DFT results

BeS (beryllium sulfide) (space group P6₃mc); r2SCAN shifted to the HSE06 gap; refractive index extrapolated to infinite wavelength 2.22; high-frequency dielectric constant 4.93; refractive index at a wavelength of 589 nm 2.28; long-wavelength refractive-index anisotropy 0.004; optical birefringence at 589 nm 0.004; Abbe number 33
Pb₈Zn(BO₃)₆ (space group R-3); r2SCAN shifted to the HSE06 gap; refractive index extrapolated to infinite wavelength 2.03; high-frequency dielectric constant 4.12; refractive index at a wavelength of 589 nm 2.09; long-wavelength refractive-index anisotropy 0.076; optical birefringence at 589 nm 0.088; Abbe number 24
Sr2AgSb (space group Fm-3m); r2SCAN shifted to the HSE06 gap with spin–orbit coupling; refractive index extrapolated to infinite wavelength 6.00; high-frequency dielectric constant 36.0; refractive index at a wavelength of 589 nm 2.88; direct absorption onset at α = 1 μm⁻¹ 0.35 eV; calculated absorption onset relative to the band gap 0.08 eV; direct absorption onset at α = 10 μm⁻¹ 0.59 eV
Pb₇TeO₁₃ (space group R3m); r2SCAN shifted to the HSE06 gap; refractive index extrapolated to infinite wavelength 2.31; high-frequency dielectric constant 5.34; refractive index at a wavelength of 589 nm 2.45; long-wavelength refractive-index anisotropy 0.020; optical birefringence at 589 nm 0.029; direct absorption onset at α = 1 μm⁻¹ 2.67 eV
KLa2CuS4 (space group Cmcm); r2SCAN+rVV10 shifted to the HSE06 gap; refractive index extrapolated to infinite wavelength 2.35; high-frequency dielectric constant 5.51; refractive index at a wavelength of 589 nm 2.52; long-wavelength refractive-index anisotropy 0.134; optical birefringence at 589 nm 0.160; direct absorption onset at α = 1 μm⁻¹ 3.06 eV
ZnF₆ (space group P-1); r2SCAN+rVV10 shifted to the HSE06 gap; refractive index extrapolated to infinite wavelength 1.59; high-frequency dielectric constant 2.52; refractive index at a wavelength of 589 nm 1.63; long-wavelength refractive-index anisotropy 0.600; optical birefringence at 589 nm 0.683; direct absorption onset at α = 1 μm⁻¹ 3.80 eV
LaVO₄ (lanthanum vanadate) (space group I4₁/a); r2SCAN shifted to the HSE06 gap; refractive index extrapolated to infinite wavelength 2.12; high-frequency dielectric constant 4.49; refractive index at a wavelength of 589 nm 2.18; long-wavelength refractive-index anisotropy 0.067; optical birefringence at 589 nm 0.075; Abbe number 26
CeHo₃S₆ (space group P2₁/m); r2SCAN shifted to the HSE06 gap; refractive index extrapolated to infinite wavelength 2.39; high-frequency dielectric constant 5.73; refractive index at a wavelength of 589 nm 2.47; long-wavelength refractive-index anisotropy 0.034; optical birefringence at 589 nm 0.084; direct absorption onset at α = 1 μm⁻¹ 1.84 eV
Na₂CuAsS₄ (space group I-4); r2SCAN shifted to the HSE06 gap; refractive index extrapolated to infinite wavelength 2.37; high-frequency dielectric constant 5.60; refractive index at a wavelength of 589 nm 2.67; long-wavelength refractive-index anisotropy 0.096; optical birefringence at 589 nm 0.102; direct absorption onset at α = 1 μm⁻¹ 2.44 eV
Rb₃K₂AgF₆ (space group C2/m); r2SCAN shifted to the HSE06 gap; refractive index extrapolated to infinite wavelength 1.47; high-frequency dielectric constant 2.16; refractive index at a wavelength of 589 nm 1.48; long-wavelength refractive-index anisotropy 0.000; optical birefringence at 589 nm 0.000; Abbe number 77
TlAuH2Cl8 (space group P-1); r2SCAN+rVV10 shifted to the HSE06 gap; refractive index extrapolated to infinite wavelength 1.92; high-frequency dielectric constant 3.70; refractive index at a wavelength of 589 nm 2.01; long-wavelength refractive-index anisotropy 0.313; optical birefringence at 589 nm 0.377; Abbe number 13
RbPt₂O₃ (space group R-3m); r2SCAN shifted to the HSE06 gap; refractive index extrapolated to infinite wavelength 2.27; high-frequency dielectric constant 5.13; refractive index at a wavelength of 589 nm 2.41; long-wavelength refractive-index anisotropy 0.435; optical birefringence at 589 nm 0.568; direct absorption onset at α = 1 μm⁻¹ 2.51 eV
C26H40FeN2O2 (space group P-1); r2SCAN+rVV10 shifted to the HSE06 gap; refractive index extrapolated to infinite wavelength 1.67; high-frequency dielectric constant 2.78; refractive index at a wavelength of 589 nm 1.69; long-wavelength refractive-index anisotropy 0.096; optical birefringence at 589 nm 0.108; Abbe number 51
Ba₂CdIrO₆ (space group Fm-3m); r2SCAN shifted to the HSE06 gap; refractive index extrapolated to infinite wavelength 2.38; high-frequency dielectric constant 5.67; refractive index at a wavelength of 589 nm 2.72; direct absorption onset at α = 1 μm⁻¹ 2.31 eV; calculated absorption onset relative to the band gap 0.27 eV; direct absorption onset at α = 10 μm⁻¹ 2.47 eV
C₁₅H₁₆N₂O₄ (space group P-1); r2SCAN+rVV10 shifted to the HSE06 gap; refractive index extrapolated to infinite wavelength 1.76; high-frequency dielectric constant 3.09; refractive index at a wavelength of 589 nm 1.80; long-wavelength refractive-index anisotropy 0.350; optical birefringence at 589 nm 0.384; Abbe number 25
K₂Na₂Eu₄Ta₂O₁₃ (space group C2/c); r2SCAN shifted to the HSE06 gap; refractive index extrapolated to infinite wavelength 1.85; high-frequency dielectric constant 3.44; refractive index at a wavelength of 589 nm 1.90; long-wavelength refractive-index anisotropy 0.026; optical birefringence at 589 nm 0.035; Abbe number 21
Mn₂I₃Br (space group P3m1); r2SCAN+U+rVV10 shifted to the HSE06 gap; refractive index extrapolated to infinite wavelength 2.13; high-frequency dielectric constant 4.53; refractive index at a wavelength of 589 nm 2.21; long-wavelength refractive-index anisotropy 0.055; optical birefringence at 589 nm 0.066; Abbe number 20
Cs₃Ba₂PuO₆ (space group C2/m); r2SCAN shifted to the HSE06 gap; refractive index extrapolated to infinite wavelength 1.88; high-frequency dielectric constant 3.53; refractive index at a wavelength of 589 nm 1.91; long-wavelength refractive-index anisotropy 0.037; optical birefringence at 589 nm 0.040; Abbe number 34
Tl2BaSe2 (space group R-3m); r2SCAN shifted to the HSE06 gap with spin–orbit coupling; refractive index extrapolated to infinite wavelength 2.85; high-frequency dielectric constant 8.11; refractive index at a wavelength of 589 nm 3.39; long-wavelength refractive-index anisotropy 0.079; optical birefringence at 589 nm 0.110; direct absorption onset at α = 1 μm⁻¹ 2.09 eV
Na₃U₃NpN₈ (space group R-3m); r2SCAN shifted to the HSE06 gap; refractive index extrapolated to infinite wavelength 2.43; high-frequency dielectric constant 5.89; refractive index at a wavelength of 589 nm 2.56; long-wavelength refractive-index anisotropy 0.544; optical birefringence at 589 nm 0.631; direct absorption onset at α = 1 μm⁻¹ 2.56 eV
K2MgSnS4 (space group I-4); r2SCAN+rVV10 shifted to the HSE06 gap; refractive index extrapolated to infinite wavelength 2.03; high-frequency dielectric constant 4.12; refractive index at a wavelength of 589 nm 2.11; long-wavelength refractive-index anisotropy 0.095; optical birefringence at 589 nm 0.103; Abbe number 16
C₁₈H₁₈N₈Pd (space group P-1); r2SCAN+rVV10 shifted to the HSE06 gap; refractive index extrapolated to infinite wavelength 1.90; high-frequency dielectric constant 3.61; refractive index at a wavelength of 589 nm 1.98; long-wavelength refractive-index anisotropy 0.552; optical birefringence at 589 nm 0.662; Abbe number 13
Tl₂MnSnTe₄ (space group I-42m); r2SCAN+rVV10 shifted to the HSE06 gap; refractive index extrapolated to infinite wavelength 3.43; high-frequency dielectric constant 11.8; refractive index at a wavelength of 589 nm 4.07; long-wavelength refractive-index anisotropy 0.217; optical birefringence at 589 nm 0.240; direct absorption onset at α = 1 μm⁻¹ 1.31 eV
Sr₃MgPdO₆ (space group R-3c); r2SCAN shifted to the HSE06 gap; refractive index extrapolated to infinite wavelength 2.07; high-frequency dielectric constant 4.28; refractive index at a wavelength of 589 nm 2.14; long-wavelength refractive-index anisotropy 0.083; optical birefringence at 589 nm 0.099; Abbe number 20
Ag2Se (space group Cmcm); r2SCAN shifted to the HSE06 gap; refractive index extrapolated to infinite wavelength 2.92; high-frequency dielectric constant 8.52; refractive index at a wavelength of 589 nm 3.59; long-wavelength refractive-index anisotropy 0.381; optical birefringence at 589 nm 0.814; direct absorption onset at α = 1 μm⁻¹ 1.77 eV
CaY₂Ge₄O₁₂ (space group Cmme); r2SCAN shifted to the HSE06 gap; refractive index extrapolated to infinite wavelength 1.77; high-frequency dielectric constant 3.12; refractive index at a wavelength of 589 nm 1.79; long-wavelength refractive-index anisotropy 0.018; optical birefringence at 589 nm 0.019; Abbe number 50
PbCdOF2 (space group Cmcm); r2SCAN+rVV10 shifted to the HSE06 gap; refractive index extrapolated to infinite wavelength 1.97; high-frequency dielectric constant 3.87; refractive index at a wavelength of 589 nm 2.02; long-wavelength refractive-index anisotropy 0.084; optical birefringence at 589 nm 0.106; Abbe number 23
CaZnTeO₅ (space group C2/c); r2SCAN shifted to the HSE06 gap; refractive index extrapolated to infinite wavelength 1.85; high-frequency dielectric constant 3.40; refractive index at a wavelength of 589 nm 1.88; long-wavelength refractive-index anisotropy 0.039; optical birefringence at 589 nm 0.039; Abbe number 35
BaMgBe2F8 (space group C2/m); r2SCAN shifted to the HSE06 gap; refractive index extrapolated to infinite wavelength 1.38; high-frequency dielectric constant 1.92; refractive index at a wavelength of 589 nm 1.39; long-wavelength refractive-index anisotropy 0.013; optical birefringence at 589 nm 0.013; Abbe number 120
Cs₂CO₃ (cesium carbonate) (space group P6₃/mmc); r2SCAN shifted to the HSE06 gap; refractive index extrapolated to infinite wavelength 1.60; high-frequency dielectric constant 2.57; refractive index at a wavelength of 589 nm 1.62; long-wavelength refractive-index anisotropy 0.093; optical birefringence at 589 nm 0.099; Abbe number 57
SnGeS2 (space group P21/m); r2SCAN+rVV10 shifted to the HSE06 gap; refractive index extrapolated to infinite wavelength 3.37; high-frequency dielectric constant 11.4; refractive index at a wavelength of 589 nm 4.14; long-wavelength refractive-index anisotropy 0.178; optical birefringence at 589 nm 0.289; direct absorption onset at α = 1 μm⁻¹ 1.64 eV
C₃₀H₃₄N₈O₈ (space group P-1); r2SCAN+rVV10 shifted to the HSE06 gap; refractive index extrapolated to infinite wavelength 1.80; high-frequency dielectric constant 3.23; refractive index at a wavelength of 589 nm 1.88; long-wavelength refractive-index anisotropy 0.524; optical birefringence at 589 nm 0.665; Abbe number 11